isolated slab with 8 metal-atom layers built from bulk ferroelectric Pca21 HfO2 in the (011) orientation, polarization along c, per 37 Å² cell: 2 H2O on each side, 1 H⁺ removed from the positive side and added to the negative side by r2SCAN+rVV10 (remark: not checked against measurements) → layer-averaged bond length for cation layer 1 (layer 1 at the positive polar face) 2.072 angstrom, layer-averaged bond length for cation layer 2 (layer 1 at the positive polar face) 2.134 angstrom, layer-averaged bond length for cation layer 3 (layer 1 at the positive polar face) 2.131 angstrom, layer-averaged bond length for cation layer 4 (layer 1 at the positive polar face) 2.131 angstrom, layer-averaged bond length for cation layer 5 (layer 1 at the positive polar face) 2.130 angstrom, layer-averaged bond length for cation layer 6 (layer 1 at the positive polar face) 2.133 angstrom
isolated slab with 8 metal-atom layers built from bulk ferroelectric Pca21 Hf0.5Zr0.5O2 in the (010) orientation, polar axis: c, ordering: alternate Hf and Zr planes, adsorbates: none by r2SCAN+rVV10 (remark: not checked against measurements) → mean nearest-neighbor cation–anion distance in cation layer 1 from the surface (two-face average) 2.080 angstrom, mean nearest-neighbor cation–anion distance in cation layer 2 from the surface (two-face average) 2.136 angstrom, mean nearest-neighbor cation–anion distance in cation layer 3 from the surface (two-face average) 2.144 angstrom, mean nearest-neighbor cation–anion distance in cation layer 4 from the surface (two-face average) 2.140 angstrom
a free-standing (100) film of 4 cation layers cut from polar orthorhombic (Pca21) ZrO2, polar axis c, bare by r2SCAN+rVV10 (remark: not checked against measurements; it may have no barrier to the lower form; only metastable) → mean cation–anion bond length in cation layer 1 (numbered from the higher-vacuum-level side) 2.057 angstrom, mean cation–anion bond length in cation layer 2 (numbered from the higher-vacuum-level side) 2.139 angstrom, mean cation–anion bond length in cation layer 3 (numbered from the higher-vacuum-level side) 2.127 angstrom, mean cation–anion bond length in cation layer 4 (numbered from the higher-vacuum-level side) 2.060 angstrom